Formula  Space group  System  Functional  Remark  Result
amorphous SiO2 slab with 2.1 –OSiMe3/nm² and 2.1 OH/nm² on its surface  -  surface Si atom (bonded to O and 2 C, and to O of the adsorbate; 1.5 Å below the adsorbate-free surface's top heavy atom) beside reacted 2,2,6,6-tetramethyl-3,5-heptanedione (enol) (turned into C12H23O2 (with CH3 from the slab, on Si)), adsorbate coverage of 0.69 per nm²  r2SCAN ΔSCF on r2SCAN+rVV10 geometries  its lab check passed, but had no case like this; one small patch, and a learned potential made the glass; the surface is metastable, as it has a lower form; other products may be lower  Si 2p3/2 core-level binding energy (CLBE, from the surface's pre-adsorption vacuum level, aligned to one measured peak) 106.23 eV; Si 2p3/2 chemical shift referenced to the substrate's own Si 2p3/2 line -2.15 eV; Si 2p3/2 initial-state shift vs. the substrate line -1.78 eV; relaxation contribution to the Si 2p3/2 chemical shift with respect to the substrate peak -0.37 eV
gaseous BMe2(NiPr2)⁺  -  doublet, cation of: (diisopropylamino)dimethylborane  ωB97X-D3(BJ)  -  Hirshfeld atomic charge of B 0.24 e; Hirshfeld charge q(CH3) of each methyl ligand 0.03 e; Hirshfeld fragment charge, NiPr₂ 0.69 e; spin population (Hirshfeld) of the boron atom 0.03; Hirshfeld spin density on each methyl ligand 0.04; Hirshfeld spin population on the N(iPr)2 ligand 0.89
bare monoclinic ZrO2(-111)  -  C atom (bonded to O, and to Zr of the surface) of intact adsorbed CO, coverage 0.75 per nm²  r2SCAN on r2SCAN+rVV10 geometries  less sure, as electrons probably drifted into a level that the hole pulls down  Bader charge of C with the core hole (hole charge included) 0.75 e; adsorbate Bader electron gain in the core-hole state (overstates charge transfer) 0.65
otherwise bare GaAs(110) surface under −3.0% biaxial strain  -  reaction CH3* + H* → CH4(g) (recombinative desorption) at two bonded surface atoms (Ga-CH3 and As-H), in-plane supercell area 1.27 nm²  transition-state theory on RPBE//r2SCAN+rVV10  r2SCAN+rVV10 missed its lab check on barriers; a higher saddle may lie on the way  log10[k(400 °C)/s⁻¹] 2.6; log10[k(550 °C)/s⁻¹] 4.4; log10[k(700 °C)/s⁻¹] 5.8
InSb (F-43m) at a substitutional Ca doping level of 4.5×10²⁰ cm⁻³ (In-site dopant fraction x = 3.12%)  -  regular array of uncharged dopant atoms, r2SCAN+rVV10-optimized cell of the undoped host, spin-orbit effects omitted  TASK on r2SCAN geometries  not checked against measurements  E_VBM − E_F (pristine host, rigid bands, equal hole concentration) 0.210 eV; N(E_F) of the undoped host with rigid bands at the same hole concentration 3.4e+21 per eV per cm³
(0001) surface of β-Si3N4 with 6.0 NH2 nm⁻² and 6.0 NH nm⁻²  -  etch step (*N)2Si(OH)2 + H2O(g) + NH3(g) → (*N)Si(OH)3 + *NH + NH3(g) (H2O breaking the Si-N back bond, with NH3 as the proton's relay; once the site has reacted with 1 H2O; the site also has a dative bond to *NH2), 1.50 nm² slab cell  RPBE//r2SCAN+rVV10  not checked against measurements  E_ads of both molecules together before reaction (negative if bound) -0.23 eV
Hf(NMe2)4 adsorbed on GaN(10-10), with one F on each top Ga and one H on each top N  -  molecularly adsorbed at 1.01 per nm²  r2SCAN+rVV10  at best metastable, as a reacted form is lower in r2SCAN+rVV10  adsorbate net charge from Bader analysis 0.28 e; ΔE_vac on adsorption -1.15 eV
reaction Pt(CH2CHCH2)2* → Pt(CH2CHCH2)(CH2CHCH)* + H* on Si-terminated PtSi(011) (axes b < a < c) precovered with 3.8 N(CH3)2 per nm²  -  slab cell with a surface area of 1.58 nm²  r2SCAN+rVV10//rev-vdW-DF2  the same calculation in rev-vdW-DF2 missed its lab check on clean surfaces' barriers; it binds differently on the clean surface  ΔE_a,app (covered − clean), with gas-phase reference states 2.60 eV
vanadium disilicide  P6222  free-standing 0.95 nm diameter [0001] nanowire, 36 atoms/cell, cell formula V12Si24  r²SCAN  magnetic here, unlike the bulk, perhaps spuriously  mean bond-length relaxation (d_relaxed − d_ideal)/d_ideal from the ideal cut 0.0 %; maximum transverse internuclear separation d_max in the wire 9.1 angstrom
amorphous multicomponent oxide with In, Ga and Zn cations in a mole ratio of 1:4:1  -  Ga atom (with a share of the trapped electrons; neighbours O at 1.86, 1.92 and 1.99 Å; nearest metal Ga at 2.47 Å; 1.73 Å from the defect) at an O vacancy (charge 0; the missing O was bonded to 3 Ga; nearest metals Ga at 1.5 Å, Ga at 1.7 Å, Ga at 2.5 Å, Ga at 3.3 Å and Ga at 3.5 Å)  HSE06 ΔSCF on r2SCAN geometries  not checked against measurements; a learned potential made the glass  Ga 2p core-level shift (CLS) from the mean Ga binding energy in the pristine film -0.44 eV
a shorted capacitor of polar (Pca21) Hf0.5Zr0.5O2 (001) on Ti-ended TiN(111) and under RuAl(110)  -  8 cation planes thick, ordered alloy, rock-salt TiN and CsCl-type RuAl strained to fit the film, abrupt single-domain model, polarization counted from cubic fluorite, at the bottom electrode  PBEsol on r2SCAN+rVV10 geometries  the same calculation in r2SCAN+rVV10 missed its lab check; includes any change in the interface's bonding  electron barrier with polarization pointing away from the electrode minus that with it pointing toward the electrode 0.55 eV
amorphous indium-gallium oxide (1:5 In:Ga)  -  Ga atom (neighbours O at 1.82, 1.84 and 1.88 Å; H at 1.59 Å; nearest metal Ga at 2.87 Å; 1.59 Å from the defect) at an O vacancy holding two H (charge +2; as one H on metal and a hydroxyl; the missing O was bonded to 3 Ga; nearest metals Ga at 1.8 Å, Ga at 2.1 Å, Ga at 2.1 Å, Ga at 3.1 Å and Ga at 3.6 Å)  r²SCAN  not checked against measurements; a learned potential made the glass; without the cell's charged background, about 0.2 eV higher per unit of positive charge; with the core hole its sign may differ  ΔE_B(Ga 1s, initial state) with respect to the pristine-film Ga average 0.20 eV; change in the atom's initial-state Ga 1s binding energy on introducing the defect 0.15 eV